Computed values

HSE06 run on Ba2P2O7 (C2/m) finished: calculated band gap = 6.5 eV
r2SCAN run on Nb₁₀PdPt intermetallic (No. 12) finished: compression modulus = 192 GPa
PBEsol run on Zr4CrN5 (R-3m), +3.6% uniaxial strain along [0001] finished: strain averaged over the two transverse directions = -0.926 %
r2SCAN run on SnTiCl6 (Fm-3m) finished: enthalpy of formation = -1.4 eV per atom
TPSS run on Co3Mo (P63/mmc), on the lattice of Co3Ni finished: net magnetic moment μ = 0.2 μB per atom
LDA run on Au1 C1 Cl1 Se1 (No. 63), under biaxial strain of -1.5% in the (010) plane, other dimensions fixed finished: hole conductivity effective mass (directional harmonic mean) = 1.269 m0
HSE06+D3 run on As1 F5 N2 (No. 71) finished: ρ = 2.548 g/cc, lattice constant a = 3.771 angstrom
HSE06 run on Pb2WTiO6 (C2/m) finished: calculated band gap = 0.0 eV
MACE-MPA-0 (machine-learned potential) run on Pd8Al (I4/mmm) finished: volume = 15 Å^3/atom
LDA run on Ag2Bi2O2SSe (P4mm) finished: enthalpy of formation = -0.8 eV per atom
PBEsol run on Al1 Ga1 Hg1 Se2 Te2 (No. 5) (remark: doubtful) finished: electron effective mass m* = 0.13 m0
WC run on C1 Hf4 N3 (No. 65), at the lattice parameters of Ti₄CN₃ finished: calculated band gap = 0.0 eV
vdW-DF-cx run on TiBrI2 (Ama2) (remark: doubtful: the k-mesh, or the interpolation on it, may be too coarse) finished: net magnetic moment μ = 0.1 μB per atom
r2SCAN+SOC run on Ru6Ag6CuNi3 (Fmm2), +4.5% shear strain between [001] and [100] finished: mean density of states in a window of roughly ±0.4 eV centred on E_F = 0.975 states/eV per atom
r2SCAN run on beryllium zinc sulfide Be₂Zn₅S₇ (No. 160) finished: elastic tensor component C13 = 45.92 GPa, elastic tensor component C33 = 173.3 GPa, elastic tensor component C44 = 34.35 GPa, Poisson's ratio (Voigt–Reuss–Hill average) = 0.291, polycrystalline longitudinal sound velocity = 6.035 km s⁻¹, S-wave velocity of the polycrystalline material = 3.276 km s⁻¹
HSE06 run on PdZnIn₄ intermetallic (No. 123) (remark: doubtful: it includes the strain energy of another functional's geometry) finished: enthalpy of formation = -0.3 eV per atom